DFT results

orthorhombic ordered Sn0.5Ge0.5S in Cmc2_1, No. 36 was studied in vdW-DF-cx, where its hole eff. mass (directional harmonic avg.) equals 0.270 m0.
BaAl2ZrO6 in P21/m (on the lattice of BaAl2TiO6) was studied in DFT (PBEsol), where its hole eff. mass (directional harmonic avg.) equals 1.409 m0.
Within DFT (PBEsol), In4GaP5 in Imm2 is found to have a hole eff. mass (directional harmonic avg.) of 0.134 m0.
Within DFT (PBE), HfZr2O6 in Immm (remark: doubtful) is found to have a hole eff. mass (directional harmonic avg.) of 0.711 m0.
Within r2SCAN meta-GGA, rhombohedral RbLuS2 in R-3m, No. 166 (keeping the CsLuS2 lattice) is found to have a hole eff. mass (directional harmonic avg.) of 0.561 m0.
tetragonal LaBiAl2O6 in I-42m, No. 121 (under 1.5 GPa) was studied in DFT (PBEsol) (remark: doubtful), where its hole eff. mass (directional harmonic avg.) equals 1.256 m0.
monoclinic ordered GeS0.25Se0.75 in Pm, No. 6 was studied in rev-vdW-DF2, where its hole eff. mass (directional harmonic avg.) equals 0.480 m0.
hexagonal ordered W0.75Mo0.25Se2 in P-6m2, No. 187 (+3% [11-20] uniaxial strain, lateral dimensions fixed) was studied in DFT-LDA, where its hole eff. mass (directional harmonic avg.) equals 0.879 m0.
Within PBE+D3(BJ), rhombohedral ordered InTe0.5Se0.5 in R3m, No. 160 (biaxial ε∥ = -3%, (0001) plane) is found to have a hole eff. mass (directional harmonic avg.) of 0.243 m0, an energy difference ΔE with respect to the unstrained lattice of 12.87 meV per atom and an average in-plane stress (tensile positive) of -2.225 GPa.
trigonal Y3Sc2GaN6 in P3m1, No. 156 was studied in DFT (PBE), where its hole eff. mass (directional harmonic avg.) equals 0.571 m0.
Within DFT (PBEsol), rhombohedral Li2ZrTeO6 in R3, No. 146 (remark: doubtful) is found to have a hole eff. mass (directional harmonic avg.) of 2.568 m0.
Within DFT (PBEsol), Na3LiS4 in P-3m1 (+2.4% biaxial strain in the (0001) plane) (remark: doubtful) is found to have a hole eff. mass (directional harmonic avg.) of 1.173 m0.
Zn2HfGeO6 in R3 was studied in DFT (PBEsol) (remark: doubtful), where its hole eff. mass (directional harmonic avg.) equals 3.378 m0.
rhombohedral ordered Hf0.5Ti0.5O2 in R-3m, No. 166 was studied in LDA+U, where its hole eff. mass (directional harmonic avg.) equals 0.661 m0.
orthorhombic ordered Ti0.5Zr0.5O2 in Pmmn, No. 59 was studied in DFT (PBE) (remark: doubtful), where its hole eff. mass (directional harmonic avg.) equals 1.187 m0.
Within GFN1-xTB (tight binding), trigonal ordered W0.5Mo0.5S0.5Se1.5 in P3m1, No. 156 (biaxial ε∥ = -1.5%, (0001) plane) is found to have a hole eff. mass (directional harmonic avg.) of 0.889 m0, an energy difference ΔE with respect to the unstrained lattice of 5.000 meV per atom and an average in-plane stress (tensile positive) of -2.914 GPa.
SnF2Br2 in Cmmm (+2.4% biaxial strain in the (010) plane, other dimensions held) was studied in r2SCAN+D3(BJ) (remark: doubtful), where its hole eff. mass (directional harmonic avg.) equals 4.132 m0 and its energy difference ΔE with respect to the unstrained lattice equals 11.62 meV per atom.
Within optB88-vdW, trigonal ordered SnS1.5Se0.5 in P3m1, No. 156 (remark: doubtful) is found to have a hole eff. mass (directional harmonic avg.) of 1.492 m0.
rhombohedral ordered LiTa0.5Nb0.5O3 in R3, No. 146 (uniaxial strain ∥ [11-20]: -2.4%) was studied in DFT (PBEsol), where its hole eff. mass (directional harmonic avg.) equals 1.862 m0, its energy difference ΔE with respect to the unstrained lattice equals 3.847 meV per atom and its axial stress under uniaxial loading (tensile positive) equals -4.547 GPa.
rhombohedral BaSc2B2O7 in R32, No. 155 was studied in DFT-LDA (remark: doubtful), where its hole eff. mass (directional harmonic avg.) equals 2.148 m0.
rhombohedral Ag6SiCrO8 in R3, No. 146 (keeping the Ag6SiMoO8 lattice) was studied in PBEsol+U (remark: doubtful: it relaxed to a cell whose proportions differ from the given one's by over 8%), where its hole eff. mass (directional harmonic avg.) equals 2.257 m0.
trigonal Mg2ZnO3 in P-3m1, No. 164 (uniaxial strain ∥ [0001]: +2%) was studied in DFT-LDA, where its hole eff. mass (directional harmonic avg.) equals 1.056 m0.
Within DFT (PBE), orthorhombic HfGe3O8 in Immm, No. 71 is found to have a hole eff. mass (directional harmonic avg.) of 1.583 m0.
rhombohedral Ba3WO6 in R-3, No. 148 (+1.6% biaxial (0001) strain at constant perpendicular cell length) was studied in r2SCAN meta-GGA (remark: doubtful), where its hole eff. mass (directional harmonic avg.) equals 4.337 m0.